Calculated properties

interstitial molecular O2 in low-density amorphous InGaZnO4 (ρ = 5.53 g/cm³), void-edge site that at charge 0 holds end-on triplet O2, distal O not bonded to a metal, proximal O 2.38 Å from Zn, E_F at the conduction band bottom, measured against gas-phase O2 by r2SCAN (remark: a learned potential made the glass; not checked against measurements, and a related check on crystals missed; without dispersion; one site in one model) -> energy required to form the defect in charge state 0 0.55 eV, energy required to form the defect in charge state -2 0.24 eV
surface-bound BN on silicon-terminated CoSi2(111) by optB88-vdW//rev-vdW-DF2 (remark: the same calculation in rev-vdW-DF2 missed its lab check) -> ΔE_form with BH3, NH3 and H2 gases as the energy reference -0.45 eV
interstitial H near the interface of SiO2 on Si0.75Ge0.25(110) strained to Si, 5.2 Å into the amorphous SiO2 from interface 2, bonded to 1 O at charge +1, bonded to 1 Si at charge -1, Fermi level at the VBM of Si0.75Ge0.25, against H2 molecules by HISS (remark: one site in one model; not checked against measurements) -> formation energy of the +1 charge state 0.73 eV, formation energy of the 0 charge state 2.36 eV, formation energy of the -1 charge state 3.06 eV
hydrogen interstitial near the heterointerface of an amorphous ZrO2 film on amorphous Al2O3, distance to interface 2 = 5.8 Å, in a-ZrO2, CN(O) = 1 at q = +1, CN(Zr) = 2 at q = -1, E_F - E_VBM(a-ZrO2) = 0, μ referenced to H2 molecules by HISS (remark: one site in one model; not checked against measurements) -> formation energy of the +1 charge state -4.31 eV, formation energy of the -1 charge state 4.97 eV
SiN(ads) on NiSi(111) with Ni/Si termination by rev-vdW-DF2 (remark: this method missed its lab check) -> ΔE_form with NH3, SiH4 and H2 gases as the energy reference -0.25 eV
Ta(CH3OH)(CH3O)2(NH2) adsorbed on N-terminated ε-TaN(10-11) by optB88-vdW//rev-vdW-DF2 (remark: the same calculation in rev-vdW-DF2 missed its lab check) -> ΔE_f (vs. Ta(s), CH4(g), H2O(g), NH3(g), H2(g)) -2.79 eV
CCHCHC(ads) on TiN(100) with N/Ti termination by rev-vdW-DF2 (remark: this method missed its lab check) -> E_f (vs. CH4(g), H2(g)) 6.94 eV
Mo adatom on I-precovered Mo(110) (6.2 I/nm²), surface cell area 1.12 nm² by RPBE//rev-vdW-DF2 (remark: the same calculation in rev-vdW-DF2 missed its lab check on clean surfaces) -> E_f vs. bulk Mo 1.14 eV, change in E_ads with respect to the pristine surface (positive = less strongly bound) 0.14 eV